| Formula | Case | Functional | Shortest O–Mo bond length between adsorbate and surface [angstrom] |
|---|---|---|---|
| atomic O adsorbed on Mo(110) precovered with 1.7 C6H6 per nm² | 1.75 nm² cell | rev-vdW-DF2 | 2.05 |